Relaxed structures from a DFT study of P substituting for Si at the coincidence interface of C54 TiSi2(001) with Ta-terminated WC-type TaN(0001)

They can include metastable forms and reference structures, such as a clean host or a free molecule. Learned potentials proposed many of the starting structures, and made any amorphous part.

A slab (N57PSi83Ta76Ti42), relaxed in r2SCAN with the first 59 atoms held:
259
Lattice="11.873 4.1324 0 2.3153 12.3972 0 0 0 34.83" pbc="T T F"
N 11.844 4.145 13.745
N 8.96 4.377 13.738
N 6.085 4.59 13.733
N 10.556 6.762 13.746
N 7.686 6.989 13.722
N 4.837 7.207 13.717
N 1.982 7.398 13.747
N 12.201 9.172 13.735
N 6.466 9.595 13.705
N 3.54 9.807 13.711
N 9.671 14.342 13.713
N 4.454 2.196 13.775
N 1.575 2.393 13.783
N 3.201 4.788 13.755
N 9.325 9.377 13.777
N 10.945 11.767 13.788
N 8.063 11.978 13.762
N 5.159 12.203 13.761
N 12.563 14.166 13.763
Ta 7.452 3.585 15.12
Ta 4.952 8.907 15.101
Ta 4.6 3.892 15.247
Ta 1.677 4.059 15.21
Ta 11.893 5.793 15.221
Ta 8.993 6.063 15.205
Ta 6.201 6.26 15.228
Ta 3.402 6.442 15.21
Ta 10.73 8.451 15.205
Ta 7.803 8.623 15.22
Ta 2.095 9.028 15.248
Ta 12.369 10.837 15.216
Ta 6.556 11.261 15.179
Ta 3.634 11.432 15.209
Ta 11.091 13.462 15.218
Ta 8.157 13.649 15.183
Ta 2.965 1.464 15.34
Ta 9.436 11.041 15.331
Ta 12.641 15.888 15.252
Si 10.111 5.504 17.448
Si 2.297 7.098 17.423
Si 11.968 9.564 17.449
Si 7.32 9.838 17.435
Si 5.025 10.939 17.399
Si 9.688 13.972 17.405
Si 5.088 2.686 17.46
Si 5.08 5.472 17.479
Si 7.348 7.04 17.46
Si 12.4 7.008 17.458
Ti 7.539 4.386 17.619
Ti 4.884 8.118 17.614
Si 2.646 9.87 17.597
Si 12.076 15.005 17.581
Ti 2.792 4.176 17.679
Ti 9.619 8.371 17.657
Ti 11.904 12.332 17.666
Ti 2.766 12.532 17.655
Ti 7.364 12.45 17.655
Si 2.771 1.491 17.88
Si 9.625 11.016 17.877
Ta 2.973 1.469 6.51
Ta 7.47 3.642 6.503
Ta 4.588 3.86 6.507
Ta 1.707 4.078 6.51
Ta 11.966 5.819 6.509
Ta 9.086 6.036 6.504
Ta 6.204 6.253 6.501
Ta 3.323 6.47 6.504
Ta 10.701 8.429 6.508
Ta 7.821 8.647 6.503
Ta 4.939 8.864 6.5
Ta 2.058 9.081 6.504
Ta 12.316 10.82 6.508
Ta 9.436 11.039 6.509
Ta 6.555 11.258 6.506
Ta 3.674 11.475 6.506
Ta 11.05 13.43 6.507
Ta 8.169 13.648 6.508
Ta 12.666 15.823 6.506
N 4.471 2.192 7.983
N 1.591 2.411 7.985
N 11.849 4.152 7.981
N 8.969 4.368 7.977
N 6.087 4.585 7.976
N 3.206 4.802 7.981
N 10.585 6.762 7.981
N 7.704 6.979 7.975
N 4.822 7.195 7.974
N 1.942 7.413 7.979
N 12.2 9.153 7.983
N 9.32 9.373 7.981
N 6.439 9.59 7.975
N 3.556 9.807 7.976
N 10.934 11.763 7.983
N 8.055 11.981 7.982
N 5.172 12.2 7.981
N 12.549 14.155 7.979
N 9.668 14.371 7.98
Ta 2.971 1.469 9.411
Ta 7.468 3.642 9.397
Ta 4.586 3.859 9.404
Ta 1.707 4.077 9.408
Ta 11.964 5.819 9.407
Ta 9.084 6.036 9.399
Ta 6.204 6.253 9.395
Ta 3.322 6.469 9.399
Ta 10.7 8.429 9.405
Ta 7.821 8.647 9.398
Ta 4.939 8.864 9.392
Ta 2.058 9.08 9.4
Ta 12.316 10.82 9.406
Ta 9.436 11.039 9.409
Ta 6.554 11.258 9.401
Ta 3.672 11.475 9.401
Ta 11.05 13.429 9.404
Ta 8.168 13.647 9.404
Ta 12.665 15.823 9.402
N 4.823 7.195 10.845
N 6.442 9.592 10.847
N 3.555 9.808 10.849
N 4.466 2.191 10.867
N 1.59 2.409 10.869
N 11.846 4.152 10.86
N 8.968 4.368 10.852
N 6.084 4.584 10.852
N 3.205 4.799 10.859
N 10.582 6.762 10.859
N 7.703 6.98 10.851
N 1.944 7.412 10.858
N 12.2 9.154 10.862
N 9.322 9.376 10.861
N 10.935 11.761 10.864
N 8.057 11.98 10.861
N 5.171 12.204 10.863
N 12.551 14.155 10.859
N 9.668 14.368 10.854
Ta 2.965 1.468 12.335
Ta 7.467 3.639 12.291
Ta 4.583 3.855 12.313
Ta 1.704 4.075 12.317
Ta 11.957 5.819 12.316
Ta 9.082 6.037 12.303
Ta 6.2 6.252 12.294
Ta 3.327 6.464 12.304
Ta 10.699 8.433 12.312
Ta 7.825 8.654 12.299
Ta 4.942 8.866 12.281
Ta 2.059 9.081 12.308
Ta 12.321 10.821 12.314
Ta 9.443 11.039 12.332
Ta 6.557 11.261 12.303
Ta 3.67 11.477 12.304
Ta 11.054 13.424 12.311
Ta 8.168 13.643 12.307
Ta 12.662 15.821 12.311
Ti 3.794 6.248 19.623
Ti 8.614 6.258 19.618
Si 8.684 3.514 19.701
Si 6.184 4.847 19.689
Si 10.974 4.841 19.717
Si 1.405 4.875 19.694
Si 11.002 7.629 19.674
Si 6.232 7.66 19.695
Si 3.728 8.989 19.703
Ti 6.154 10.38 19.701
Si 13.293 11.801 19.719
Ti 8.565 14.52 19.718
Ti 1.46 2.148 19.799
Si 3.916 3.475 19.788
Si 8.488 9.031 19.78
Ti 10.945 10.356 19.795
Si 3.853 11.78 19.79
Si 8.536 11.791 19.839
Si 6.19 13.106 19.837
Si 10.862 13.121 19.8
Ti 13.298 14.519 19.77
Si 8.551 4.879 21.827
Ti 6.204 6.25 21.84
Si 3.855 7.624 21.828
Si 8.615 7.627 21.844
Si 1.457 0.728 21.888
Ti 3.861 2.122 21.931
Si 1.503 3.549 21.889
Si 6.272 3.533 21.871
Si 3.8 4.876 21.852
Ti 1.44 6.25 21.86
Ti 10.967 6.26 21.853
Si 6.132 8.973 21.854
Si 10.895 8.962 21.896
Ti 3.801 10.36 21.873
Ti 8.543 10.374 21.938
Si 6.207 11.744 21.912
Si 10.94 11.776 21.891
Si 8.506 13.15 21.927
Si 13.271 13.124 21.867
Ti 10.914 14.544 21.874
Si 13.317 15.914 21.869
Si 0.309 1.459 23.972
Si 2.615 2.82 24.027
Si 7.365 2.787 24.015
Ti 5.02 4.174 24.012
Ti 9.785 4.199 23.983
Si 2.675 5.575 24.001
Si 7.434 5.571 23.977
Si 4.978 6.931 23.978
Si 9.733 6.937 24.009
Ti 2.613 8.3 23.973
Ti 7.388 8.325 23.982
Ti 12.139 8.318 24.012
Si 5.032 9.697 24.006
Si 9.79 9.683 24.043
Si 12.092 11.047 23.968
Si 2.581 11.067 23.965
Ti 4.975 12.446 24.004
Ti 9.744 12.451 24.027
Si 12.131 13.838 23.961
Si 7.329 11.09 24.072
Si 7.387 13.826 24.078
Si 2.696 1.485 26.072
Si 9.852 5.545 26.128
Si 5.059 5.606 26.106
Si 7.38 6.936 26.104
Si 12.207 6.912 26.13
Si 2.564 6.953 26.127
Si 2.59 9.714 26.083
Si 7.349 9.702 26.137
Si 12.139 9.715 26.12
Si 4.898 11.027 26.126
Ti 12.105 12.442 26.07
Ti 2.612 12.456 26.082
Si 12.093 15.178 26.096
Si 5.022 2.785 26.212
Ti 2.683 4.223 26.206
Ti 7.42 4.199 26.17
Ti 4.978 8.3 26.161
Ti 9.779 8.297 26.246
Si 9.677 11.071 26.159
Si 9.784 13.824 26.174
Ti 7.291 12.461 26.315
Ti 1.668 2.046 28.233
Si 8.772 3.522 28.212
Si 1.315 4.978 28.245
Ti 3.809 6.316 28.211
Ti 8.656 6.271 28.201
Si 6.382 7.55 28.244
Si 3.614 9.052 28.196
Ti 10.9 10.323 28.249
Si 3.688 11.672 28.213
Ti 6.404 2.247 28.292
Si 4.063 3.474 28.329
Si 10.973 4.825 28.282
Si 6.062 5.01 28.254
Si 11.236 7.445 28.291
Si 8.377 9.143 28.268
Ti 6.089 10.355 28.252
Si 8.758 11.83 28.311
Si 13.249 11.794 28.271
Si 11.017 13.03 28.295
Ti 13.254 14.488 28.271
P 5.537 12.616 29.04

A slab (N57PSi83Ta76Ti42), relaxed in r2SCAN with the first 59 atoms held:
259
Lattice="11.873 4.1324 0 2.3153 12.3972 0 0 0 34.83" pbc="T T F"
N 11.844 4.145 13.745
N 8.96 4.377 13.738
N 6.085 4.59 13.733
N 10.556 6.762 13.746
N 7.686 6.989 13.722
N 4.837 7.207 13.717
N 1.982 7.398 13.747
N 12.201 9.172 13.735
N 6.466 9.595 13.705
N 3.54 9.807 13.711
N 9.671 14.342 13.713
N 4.454 2.196 13.775
N 1.575 2.393 13.783
N 3.201 4.788 13.755
N 9.325 9.377 13.777
N 10.945 11.767 13.788
N 8.063 11.978 13.762
N 5.159 12.203 13.761
N 12.563 14.166 13.763
Ta 7.452 3.585 15.12
Ta 4.952 8.907 15.101
Ta 4.6 3.892 15.247
Ta 1.677 4.059 15.21
Ta 11.893 5.793 15.221
Ta 8.993 6.063 15.205
Ta 6.201 6.26 15.228
Ta 3.402 6.442 15.21
Ta 10.73 8.451 15.205
Ta 7.803 8.623 15.22
Ta 2.095 9.028 15.248
Ta 12.369 10.837 15.216
Ta 6.556 11.261 15.179
Ta 3.634 11.432 15.209
Ta 11.091 13.462 15.218
Ta 8.157 13.649 15.183
Ta 2.965 1.464 15.34
Ta 9.436 11.041 15.331
Ta 12.641 15.888 15.252
Si 10.111 5.504 17.448
Si 2.297 7.098 17.423
Si 11.968 9.564 17.449
Si 7.32 9.838 17.435
Si 5.025 10.939 17.399
Si 9.688 13.972 17.405
Si 5.088 2.686 17.46
Si 5.08 5.472 17.479
Si 7.348 7.04 17.46
Si 12.4 7.008 17.458
Ti 7.539 4.386 17.619
Ti 4.884 8.118 17.614
Si 2.646 9.87 17.597
Si 12.076 15.005 17.581
Ti 2.792 4.176 17.679
Ti 9.619 8.371 17.657
Ti 11.904 12.332 17.666
Ti 2.766 12.532 17.655
Ti 7.364 12.45 17.655
Si 2.771 1.491 17.88
Si 9.625 11.016 17.877
Ta 2.973 1.469 6.51
Ta 7.47 3.642 6.503
Ta 4.588 3.86 6.507
Ta 1.707 4.078 6.51
Ta 11.966 5.819 6.509
Ta 9.086 6.036 6.504
Ta 6.204 6.253 6.501
Ta 3.323 6.47 6.504
Ta 10.701 8.429 6.508
Ta 7.821 8.647 6.503
Ta 4.939 8.864 6.5
Ta 2.058 9.081 6.504
Ta 12.316 10.82 6.508
Ta 9.436 11.039 6.509
Ta 6.555 11.258 6.506
Ta 3.674 11.475 6.505
Ta 11.05 13.43 6.507
Ta 8.169 13.648 6.508
Ta 12.666 15.823 6.506
N 4.471 2.192 7.983
N 1.591 2.411 7.985
N 11.849 4.152 7.981
N 8.969 4.368 7.977
N 6.086 4.585 7.976
N 3.206 4.802 7.981
N 10.585 6.762 7.981
N 7.704 6.979 7.975
N 4.822 7.195 7.974
N 1.941 7.413 7.979
N 12.2 9.153 7.983
N 9.32 9.373 7.981
N 6.439 9.59 7.975
N 3.556 9.807 7.976
N 10.934 11.763 7.983
N 8.055 11.981 7.982
N 5.172 12.2 7.981
N 12.549 14.155 7.979
N 9.668 14.371 7.98
Ta 2.971 1.469 9.411
Ta 7.468 3.642 9.397
Ta 4.586 3.859 9.404
Ta 1.707 4.077 9.408
Ta 11.964 5.819 9.407
Ta 9.084 6.036 9.399
Ta 6.204 6.253 9.395
Ta 3.322 6.469 9.399
Ta 10.7 8.429 9.405
Ta 7.821 8.647 9.398
Ta 4.939 8.864 9.392
Ta 2.058 9.08 9.4
Ta 12.316 10.82 9.406
Ta 9.436 11.039 9.409
Ta 6.554 11.258 9.401
Ta 3.672 11.475 9.401
Ta 11.05 13.429 9.404
Ta 8.168 13.647 9.404
Ta 12.665 15.823 9.402
N 4.823 7.195 10.845
N 6.442 9.592 10.847
N 3.555 9.808 10.849
N 4.466 2.191 10.867
N 1.59 2.409 10.869
N 11.846 4.152 10.86
N 8.968 4.368 10.852
N 6.084 4.584 10.852
N 3.205 4.799 10.859
N 10.582 6.762 10.859
N 7.703 6.98 10.851
N 1.944 7.412 10.858
N 12.2 9.154 10.862
N 9.322 9.376 10.861
N 10.935 11.761 10.864
N 8.057 11.98 10.861
N 5.171 12.204 10.863
N 12.551 14.155 10.859
N 9.668 14.368 10.854
Ta 2.965 1.468 12.334
Ta 7.467 3.639 12.291
Ta 4.583 3.855 12.313
Ta 1.704 4.075 12.317
Ta 11.957 5.819 12.316
Ta 9.082 6.037 12.303
Ta 6.2 6.252 12.294
Ta 3.327 6.464 12.304
Ta 10.699 8.433 12.312
Ta 7.825 8.654 12.299
Ta 4.942 8.866 12.281
Ta 2.059 9.081 12.308
Ta 12.321 10.821 12.314
Ta 9.443 11.039 12.332
Ta 6.557 11.261 12.303
Ta 3.67 11.477 12.304
Ta 11.054 13.424 12.311
Ta 8.168 13.643 12.307
Ta 12.662 15.821 12.311
Ti 3.791 6.25 19.618
Ti 8.612 6.256 19.62
Si 8.686 3.514 19.707
Si 6.183 4.848 19.687
Si 10.971 4.84 19.723
Si 1.404 4.875 19.693
Si 10.999 7.623 19.68
Si 6.228 7.655 19.691
Si 3.727 8.991 19.703
Ti 6.155 10.378 19.696
Si 13.292 11.802 19.722
Ti 8.565 14.523 19.713
Ti 1.462 2.145 19.805
Si 3.918 3.479 19.78
Si 8.487 9.027 19.772
Ti 10.943 10.354 19.799
Si 3.857 11.781 19.789
Si 8.531 11.793 19.83
Si 6.194 13.108 19.831
Si 10.865 13.126 19.802
Ti 13.3 14.521 19.778
Si 3.788 4.879 21.841
Si 8.549 4.878 21.839
Ti 6.204 6.247 21.838
Si 3.846 7.624 21.825
Si 8.612 7.628 21.843
Si 6.131 8.971 21.843
Si 1.45 0.724 21.901
Ti 3.851 2.128 21.914
Si 1.503 3.544 21.903
Si 6.274 3.531 21.866
Ti 1.435 6.25 21.861
Ti 10.969 6.254 21.867
Si 10.899 8.955 21.899
Ti 3.786 10.367 21.876
Ti 8.551 10.37 21.915
Si 6.193 11.744 21.895
Si 10.941 11.779 21.889
Si 13.269 13.123 21.878
Si 8.517 13.153 21.906
Ti 10.916 14.547 21.883
Si 13.32 15.915 21.891
Si 0.317 1.441 24.011
Si 2.603 2.799 24.028
Si 7.375 2.81 24.031
Ti 5.016 4.188 23.989
Ti 9.774 4.203 24.002
Si 2.66 5.564 24.007
Si 7.427 5.577 24.006
Si 4.967 6.913 23.95
Si 9.711 6.937 24.001
Ti 2.631 8.312 23.988
Ti 7.364 8.307 23.982
Ti 12.13 8.305 24.023
Si 5.028 9.704 23.966
Si 9.785 9.68 24.04
Si 2.578 11.075 24.017
Si 7.336 11.071 24.002
Si 12.09 11.06 23.97
Ti 9.735 12.448 24.016
Ti 4.991 12.457 24.014
Si 12.14 13.844 23.974
Si 7.391 13.851 24.005
Si 5.061 2.797 26.123
Si 5.01 5.588 26.11
Si 9.813 5.586 26.134
Si 2.564 6.941 26.141
Ti 4.981 8.304 26.085
Si 2.685 9.698 26.138
Si 7.37 9.731 26.11
Si 12.129 9.766 26.088
Si 4.957 11.04 26.123
Ti 7.375 12.463 26.128
Ti 12.124 12.453 26.087
Si 12.144 15.174 26.103
Si 2.722 1.431 26.171
Ti 2.648 4.176 26.19
Ti 7.422 4.196 26.222
Si 12.098 6.917 26.156
Si 7.319 6.952 26.15
Ti 9.758 8.301 26.247
Si 9.679 11.055 26.16
Ti 2.603 12.468 26.202
Si 9.796 13.81 26.16
Ti 1.497 2.22 28.225
Si 1.308 5.028 28.198
Ti 8.565 6.3 28.227
Si 8.311 9.049 28.238
Si 3.976 11.819 28.245
Si 8.73 3.196 28.26
Si 4.025 3.369 28.261
Si 10.67 4.745 28.289
Si 6.033 5.003 28.251
Ti 3.743 6.217 28.255
Si 6.09 7.684 28.329
Si 3.854 8.91 28.285
Ti 10.866 10.305 28.255
Ti 6.15 10.404 28.289
Si 8.547 11.8 28.296
Si 13.216 11.803 28.3
Si 10.996 13.003 28.322
Si 6.213 13.124 28.33
Ti 8.61 14.509 28.258
Ti 13.375 14.465 28.26
P 11.202 7.705 28.365
